At the r²SCAN level, interstitial N at the coincidence interface of Si-terminated NiSi2(111) with N-terminated TiN(111) (areal solute density 1/0.88 nm⁻², commensurate 7:12 surface cells, θ = 10.9°, ε(TiN) = -2.8%, -2.8%) (remark: not checked against measurements; an idealized interface, with no sites tried inside the TiN; the fracture surfaces are metastable; the conductor would break within itself first) shows a free-surface segregation energy (interstitial, bulk NiSi$_2$ reference, solute on the TiN fracture face, negative = binding) of -1.16 eV.
According to r²SCAN+rVV10, monoclinic (P21/c) Hf0.5Zr0.5O2 with Zn on 3.12% of the cation sites and compensating vacancies on 1.56% of the O sites (clamped to the polar phase's (001) plane at -2% biaxial strain, in its own lowest orientation, one quasi-random Zr16Hf15ZnO63 cell) (remark: not checked against measurements) has a relative energy (polar Pca2_1 film = 0) of -27.5 meV per formula unit.
At the HSE level, a Sr$_{Hf}$-Sr$_{Hf}$ pair in o-hafnium dioxide [Pca2$_1$, orthorhombic] (charge -1, spin 1/2, about C1 symmetry, nucleus: Hf with 7 O at 2.01 to 2.29 Å, 2.09 Å from the atom with the most spin) (remark: the electron may be partly the host's own; the isotropic part lacks core polarization) shows a ¹⁷⁷Hf principal hyperfine coupling constant (smallest in magnitude) of -23.2 MHz, a hafnium-177 hyperfine interaction tensor eigenvalue with the middle absolute value of -23.7 MHz and a hafnium-177 hyperfine interaction tensor eigenvalue farthest from zero of -26.1 MHz.
According to PBE0-D3(BJ)//ωB97X-D3(BJ), the gas-phase protolysis TaH3Cp2 + HCOOH → TaH3(HCOO)Cp + CpH (remark: the same calculation in ωB97M-V missed its lab check on activation energies; part of the path wasn't followed, so the barrier may be higher) has a ΔH‡ (298 K, singlet path, vs. separated reactants) of 145.0 kJ/mol.
According to rev-vdW-DF2, the reaction Cu(hfac)2(g) + 7 N2O(g) → Cu(s) + 5/2 CF4(g) + 7/2 CO2(g) + 4 CO(g) + 7 N2(g) + 2 HF(g) (hfac: hexafluoroacetylacetonate) (remark: this method missed its lab check, putting depositions too far uphill) has a reaction energy (electronic) of -15.23 eV, a Δ$_r$G at 200 °C, p$_i$ = 1 bar for every gas of -24.09 eV, a Δ$_r$G at 300 °C, p$_i$ = 1 bar for every gas of -25.76 eV and a Δ$_r$G at 400 °C, p$_i$ = 1 bar for every gas of -27.43 eV.
According to B2GP-PLYP-D3(BJ)//ωB97X-D3(BJ), the gas-phase dissociative electron attachment e⁻ + V(NtBu)Br3 → V(NtBu)Br2⁻ + Br (remark: not checked against measurements; the double hybrid and the other functionals disagree) has a 0 K thermochemical limit for the reaction of 1.80 eV.
At the transition-state theory on HSE06//r²SCAN+rVV10 level, isolated Ge_ad on H:Si(100)-(2×1) (one Si–H bond per dimer atom) (remark: the same calculation in r2SCAN+rVV10 missed its lab check on barriers; the prefactor is assumed, and may be tenfold off) shows a jump rate per path in the next-easiest direction after the easiest at 25 °C of 3e-11 s⁻¹, a jump rate per path in the next-easiest direction after the easiest at 100 °C of 1.8e-06 s⁻¹, a jump rate per path in the next-easiest direction after the easiest at 250 °C of 0.57 s⁻¹ and a jump rate per path in the next-easiest direction after the easiest at 400 °C of 660 s⁻¹.
According to r²SCAN+rVV10, the band of the symmetric C-H stretch of CH3 bonded to Si (3 modes per cell) at the reacting site after the step SiMe3(NMe2) → SiMe3* + NMe2* on bare hexagonal La$_2$O$_3$(0001) (1.2 nm² surface cell) (remark: the product may have lower forms) has an average length of the stretching bonds of 1.097 Å and a k$_∥$ (Cartesian, interatomic, along the bond) of 29.5 eV/Å².